Formula & Space group & Method & Computed band gap [eV] \\
\hline
lithium rhenate(VII) (LiReO$_4$) & I4$_1$cd, No. 110 & MVS & 4.88 \\